First-principles data

- hexagonal Ti [P6$_{3}$/mmc], N$_\text{i}$ defect, most stable site, N next to 6 Ti: r²SCAN d$_{min}$(N-Ti) 2.06 Å, separation of the nitrogen atom from the closest ideal N-neighboring titanium lattice site 2.05 Å